First-principles data

As substituting for Ge in wurtzite SiGe (P63mc) (25% As) was studied in r2SCAN meta-GGA, where its cell length a equals 3.969 Å, its c lattice constant equals 6.295 Å, its average distance from the impurity site to the 4 nearest atoms equals 2.405 Å and its volumetric strain based on volume per atom equals 0.866 %.